Calculated properties

formula & space group & theory & result \\
\hline
La2GaSi2 (lanthanum gallium silicide) & Immm & r2SCAN+D3(BJ) & electronic density of states near the Fermi level (within about 0.2 eV) 0.638 states/eV per atom \\
Ta-W-Ti compound TaW2Ti2 & I4/mmm & PBEsol & electronic density of states near the Fermi level (within about 0.2 eV) 1.309 states/eV per atom; modulus of rigidity (Hill average) 49.29 GPa; Young's modulus E in the Hill approximation 135.9 GPa; C11 269.3 GPa; C12 173.1 GPa; C13 140.2 GPa \\